compound	theory	remark	result
CdCo–a-ZrO<sub>2</sub> interface	DFT (r2SCAN)	a learned potential made the glass; this method failed a lab check: effective work function on HfO₂	effective work function 3.88 eV
Pna21 ZnGeN2(010) on Pna21 CdP2(100)	r2SCAN+rVV10 with HSE06 band edges	-	valence band discontinuity ΔE<sub>v</sub> (positive if higher in ZnGeN<sub>2</sub>) -1.22 eV; conduction band discontinuity ΔE<sub>c</sub> (positive if higher in ZnGeN<sub>2</sub>) -0.0773 eV
Fm-3m Ac (111)/Fm-3m Au (111) interface, coincidence cell 2	r2SCAN+rVV10	-	work of separation (WoS) 2.96 J m-2; minimum interfacial distance 2.97 angstrom; work function of Ac minus that of Au -2.05 eV
Fm-3m Ir (110)/R-3m YOF (0001) interface, coincidence cell 2	r2SCAN+rVV10	this method failed a lab check: work of separation	work of separation (WoS) 0.686 J m-2